Computed values

- C₂₁H₁₄N₂O [#4]: r2SCAN+rVV10 electron density-of-states effective mass 11 m_0, CB effective density of states at 300 K 9.3e+20 cm^-3, energy separation to the next conduction band 0.00 eV, hole eff. mass 3.1 m_0, valence band DOS mass 3.5 m_0, NV (300 K) 1.6e+20 cm^-3
- TeOF₂ [#4]: r2SCAN+rVV10 electron density-of-states effective mass 2.1 m_0, CB effective density of states at 300 K 7.5e+19 cm^-3, energy separation to the next conduction band 0.22 eV, hole eff. mass 2.7 m_0, valence band DOS mass 3.6 m_0, NV (300 K) 1.7e+20 cm^-3
- K₃SiS₃ [#12]: r2SCAN+rVV10 electron density-of-states effective mass 0.87 m_0, CB effective density of states at 300 K 2e+19 cm^-3, energy separation to the next conduction band 0.85 eV, hole eff. mass 1.8 m_0, valence band DOS mass 4.6 m_0, NV (300 K) 2.5e+20 cm^-3
- KCo(HCO₂)₃ [#15]: r2SCAN+U electron density-of-states effective mass 11 m_0, CB effective density of states at 300 K 9.4e+20 cm^-3, energy separation to the next conduction band of the same spin 0.00 eV, energy offset to the CBM of the other spin channel 0.89 eV, hole eff. mass 6.2 m_0, valence band DOS mass 7.9 m_0